Computed values

## SrMg<sub>2</sub>As<sub>2</sub> (space group P-3m1)
G0W0 with the Wannier-Mott model (from r²SCAN) results
remark: estimated for the indirect exciton, with the direct one at 2.69 eV, and with the binding by the Wannier-Mott model
computed optical bandgap at the G0W0/BSE level: 2.41 eV

## (021) ScSe<sub>5</sub> surface (space group Cmcm)
r²SCAN+D4 results
surface energy σ: 0.30 J m-2

## Y3CuGeSe7 (space group P63)
derived from AMSET without the carriers' screening of phonons (r²SCAN's bands fitted to HSE06's, with spin-orbit coupling), and from the phonons' Boltzmann equation (r²SCAN+rVV10) results
peak n-type ZT at 900 K with the lattice thermal conductivity scaled from 300 K: 0.61

## KSmGeSe<sub>4</sub> (space group P2<sub>1</sub>)
DFT (r2SCAN) results
remark: 4f moments left out
total magnetic moment per atom: 0.00 Bohr magnetons per atom

## cesium fluorochromate (space group Cc), element: O, site: O2
the Bethe-Salpeter equation for an X-ray absorption spectrum (on r²SCAN's bands) results
remark: at one of O's 3 sites
BSE absorption cross-section at the first O K-edge peak: 3.10 Mb

## SrAgO<sub>2</sub> (space group C2/m), temperature: 300, grain: 20, mass of: Sr, mass: 24.0
Boltzmann equation in r²SCAN, with Sr's mass set to 24 results
orientationally averaged lattice thermal conductivity κ<sub>lat</sub> with boundary scattering in 20 nm grains and the mass of one element changed (r²SCAN-BTE, T = 300 K): 3.87 W m⁻¹ K⁻¹

## AlSiP (space group R3m)
DFT (r2SCAN) results
ΔE<sub>f</sub>: -0.44 eV/atom

## VSbO<sub>5</sub> (space group C2/c)
Meep, on r²SCAN+U with the gap of HSE06 results
extinction ratio of the wire-grid polariser at a wavelength of 365 nm: 0.0 dB
365 nm transmittance as a wire-grid polarizer: 96 %

## HoMn<sub>2</sub>Ge<sub>2</sub> (space group I4/mmm)
r²SCAN, for the best-conducting or the mean polarisation results
remark: above a zero of ε1 at 0.66 eV that is too damped to count
lowest plasmon energy (best-conducting or mean polarization): 16.49 eV

## Cd3MnTe4 (space group I-42m), temperature: 300, grain: 50
Boltzmann equation in r²SCAN results
r2SCAN BTE mode-averaged phonon linewidth normalized by frequency at room temperature: 1.95 %
proportion of κ<sub>L</sub> due to wave-like phonon tunnelling at room temperature (Boltzmann equation, r2SCAN): 1.94 %

## Pd21Ge8 (space group I41/a)
r²SCAN+rVV10 results
ΔE<sub>f</sub>: -0.48 eV/atom

## CaB<sub>2</sub>C<sub>6</sub> (space group Fmm2)
r²SCAN+rVV10 results
G-modulus: 89 GPa
Young's modulus: 221 GPa

## NiCu7 (space group Fm-3m)
DFT (r2SCAN) results
r2SCAN electron-phonon resistivity at room temperature in the lowest-resistivity direction, including any SOC correction: 2.78 μΩ·cm

## CuGeAsS (space group R3m)
DFT (r2SCAN) results
ΔE<sub>f</sub>: -0.26 eV/atom

## HfW<sub>3</sub>N<sub>4</sub> (space group Pm-3m)
DFT (r2SCAN) results
theoretical density: 15.54 g/cc
energy relative to the most stable decomposition products: 684 meV atom⁻¹
density of states at the Fermi energy: 0.59 per eV per atom

## spiroffite (Mn<sub>2</sub>Te<sub>3</sub>O<sub>8</sub>)
r²SCAN+U, with HSE06's ε∞ results
max. Gamma-point phonon frequency (incl. LO/TO splitting): 768 cm^-1
birefringence Δn at zero frequency: 2.43

## Zr<sub>4</sub>CoN<sub>2</sub> (space group Cmcm)
a learned potential, Reuss's bound at 300 K, on a structure that the potential relaxed and DFT didn't results
MLIP-predicted bulk modulus (Reuss average) at room temperature: 186.1 GPa

## MgIn5S8 (space group R-3m)
DFT (r2SCAN) results
B<sub>0</sub>: 68 GPa

## KSbP<sub>2</sub>Se<sub>6</sub> (space group P2<sub>1</sub>)
HSE06, with r²SCAN's spin-orbit correction results
computed band gap energy E<sub>g</sub> of the photodiode material: 2.47 eV

## Ba<sub>4</sub>Nb<sub>2</sub>WO<sub>12</sub> (space group R-3m)
r²SCANh results
electronic dielectric constant: 4.33
lowest zone-center optical phonon frequency: 75 cm^-1
max. Gamma-point phonon frequency (incl. LO/TO splitting): 875 cm^-1

## LiPN2 (space group I-42d)
DFT (r2SCAN) results
theoretical density: 2.95 g/cc
energy relative to the most stable decomposition products: -212 meV atom⁻¹
cohesive energy: 4.60 eV/atom

## (001) Ti<sub>4</sub>N<sub>5</sub> surface (space group I4/m)
DFT (r2SCAN) results
surface energy σ: 1.28 J m-2

## Na<sub>3</sub>Si<sub>3</sub>N<sub>5</sub> (space group P-1)
hybrid DFT (HSE06) results
computed minimum direct energy gap: 4.64 eV

## (10-2) SnTe<sub>3</sub> surface (space group P2<sub>1</sub>/m)
r²SCAN+rVV10 results
surface energy σ: 0.32 J m-2

## indium tellurate (space group P321)
DFT (r2SCAN) results
electronic dielectric constant: 4.01
lowest zone-center optical phonon frequency: 101 cm^-1
max. Gamma-point phonon frequency (incl. LO/TO splitting): 769 cm^-1
mean wavenumber of the polar vibrational modes: 206 cm^-1

## (041) NbSe<sub>5</sub> surface (space group Cmcm)
r²SCAN+rVV10 results
surface energy σ: 0.26 J m-2

## Ge<sub>2</sub>Po (space group Cmcm)
r²SCAN+D4 results
G-modulus: 18 GPa
Young's modulus: 48 GPa

## scandium metaphosphate (space group Cc)
an independent-particle absorption spectrum (r²SCAN, shifted to HSE06's gap) results
computed offset of the absorption edge above E<sub>g</sub>: 0.05 eV
birefringence at a wavelength of 589 nm: 0.017
n at 589 nm: 1.60

## AgZn<sub>2</sub>InS<sub>4</sub> (space group I-4)
DD-r²SCANH with spin-orbit coupling results
computed band gap E<sub>g</sub>: 2.52 eV
measured: Ag0.5In0.5ZnS2 (alloy): optical gap = 1.95 eV (solid solution of ZnS and AgInS2)

## Cs<sub>2</sub>WSe<sub>4</sub> (space group Pnma)
hybrid DFT (HSE06) results
computed minimum direct energy gap: 2.26 eV

## (112) TiNb<sub>4</sub>Mo<sub>3</sub> surface (space group Pmmm)
DFT (r2SCAN) results
work function: 4.53 eV

## (22-1) Bi<sub>3</sub>SbTe<sub>2</sub> surface (space group C2/c)
r²SCAN+rVV10 results
surface energy σ: 0.36 J m-2